DFT results

compound & space group & theory & result \\
\hline
hexagonal CuInLa & P$\bar{6}$2m, hexagonal & r2SCAN & plasma energy 2.6 eV; root mean square Fermi speed 0.34 ×10⁶ m/s; states of both spins at Fermi level 0.52 per eV per atom; electron phonon coupling lambda 0.37; transport electron phonon coupling 0.40; phonon energy below which half of the transport coupling lies 9.8 meV \\
HfCuGe2 & P4/nmm & PBEsol with spin–orbit coupling & plasma energy (a) 5.1 eV; plasma energy (c) 3.8 eV \\